Computed values

Q: What does transition-state theory on PBEsol with r2SCAN+rVV10's prefactor give for a single Ru adatom on Cu(100) with Ag in a quarter of its top layer (remark: not checked against measurements; the adatom is metastable, as it's lower once it enters or rearranges the surface; the added element's arrangement is assumed)?
A: The per-path rate constant for hopping in the lowest-barrier direction at 25 °C is 0.17 s⁻¹, the per-path rate constant for hopping in the lowest-barrier direction at 100 °C is 84 s⁻¹, the per-path rate constant for hopping in the lowest-barrier direction at 250 °C is 99000 s⁻¹ and the per-path rate constant for hopping in the lowest-barrier direction at 400 °C is 5e+06 s⁻¹.

Q: What does transition-state theory on RPBE give for an individual Ru adatom on Ru(0001) with a 25% monolayer coverage of O (remark: not checked against measurements; the adatom is metastable, as it's lower once it enters or rearranges the surface; the added element's arrangement is assumed; the prefactor is assumed, and may be tenfold off)?
A: The per-path rate constant for hopping in the lowest-barrier direction at 25 °C is 0.017 s⁻¹, the per-path rate constant for hopping in the lowest-barrier direction at 100 °C is 18 s⁻¹, the per-path rate constant for hopping in the lowest-barrier direction at 250 °C is 54000 s⁻¹ and the per-path rate constant for hopping in the lowest-barrier direction at 400 °C is 4.9e+06 s⁻¹.